DFT results

amorphous InGaZnO4, Zn atom (bonded to 5 O; 3.82 Å from the defect) at an O vacancy holding two H (charge 0; as two H on metals; the missing O was bonded to 1 Ga and 3 Zn; nearest metals Zn at 1.7 Å, Zn at 1.9 Å, Zn at 2.5 Å, Ga at 3.1 Å and In at 3.4 Å) by LAK on r²SCAN geometries (remark: such values missed their lab check; a learned potential made the glass) → quadrupole coupling C_Q of ⁶⁷Zn -14.2 MHz